At the r2SCAN meta-GGA level, a H interstitial defect adjacent to Ti substituting for Si in 4H-silicon carbide (Si k-site, spin moment 1 μB at q = 0, 0 μB at q = -1, not the ground-state structure at q = 0 but a metastable one) (remark: one charge is never the lowest (negative U)) shows a mass-weighted displacement ΔQ between the charge states (0/-1) of 0.96 amu^½ Å and a largest displacement of an atom between the charge states (0/-1) of 0.10 Å.

According to r2SCAN meta-GGA, Al substituting for Hf adjacent to Al substituting for Hf in monoclinic hafnia (space group P21/c) (spin magnetic moments of 1 and 0 μB in charge states -1 and -2, respectively, metastable in charge state -1) (remark: one charge is never the lowest (negative U)) has a mass-weighted displacement ΔQ between the charge states (-1/-2) of 2.55 amu^½ Å and a largest displacement of an atom between the charge states (-1/-2) of 0.21 Å.

According to HSE06 hybrid DFT, P on Si's site in Si2N2O (space group Cmc21) (net spin 0 μB at charge +1 and 1 μB at charge 0) (remark: one charge is never the lowest (negative U)) has a mass-weighted displacement ΔQ between the charge states (+1/0) of 3.13 amu^½ Å and a largest displacement of an atom between the charge states (+1/0) of 0.53 Å.

According to HSE06 hybrid DFT, a substitutional C impurity adjacent to a substitutional Bi impurity in α-germanium (net magnetization 0 μB (q = +1), 1 μB (q = 0)) has a mass-weighted displacement ΔQ between the charge states (+1/0) of 3.07 amu^½ Å and a largest displacement of an atom between the charge states (+1/0) of 0.30 Å.

At the DD-r2SCAN level, a N interstitial defect in m-zirconium dioxide (net magnetization 1 μB (q = +2), 0 μB (q = +1)) shows a mass-weighted displacement ΔQ between the charge states (+2/+1) of 3.00 amu^½ Å and a largest displacement of an atom between the charge states (+2/+1) of 0.44 Å.

According to HSE06 hybrid DFT, interstitial H near the interface of Hf0.5Zr0.5O2/SiO2 on Si(001) (0.7 Angstrom into the amorphous SiO2 layer from interface 2, the first SiO2–Hf0.5Zr0.5O2 interface, bonded to 1 O at charge +1, to 1 Si at charge -1) (remark: one site in one model; includes a wider rearrangement of the stack; its depth differs with its charge; this method missed its lab check; includes rebonding) has a mass-weighted displacement ΔQ between the charge states (+1/-1) of 13.5 amu^½ Å.

At the HSE06 hybrid DFT level, Pt substituting for Al in wurtzite aluminum nitride (space group P63mc) (net magnetization 1 μB (q = -2), 0 μB (q = -3)) shows a mass-weighted displacement ΔQ between the charge states (-2/-3) of 5.52 amu^½ Å and a largest displacement of an atom between the charge states (-2/-3) of 0.36 Å.

At the HSE06 hybrid DFT level, an In-on-P antisite in zinc blende indium phosphide (net magnetization 3 μB (q = +1), 2 μB (q = 0)) shows a mass-weighted displacement ΔQ between the charge states (+1/0) of 3.17 amu^½ Å and a largest displacement of an atom between the charge states (+1/0) of 0.12 Å.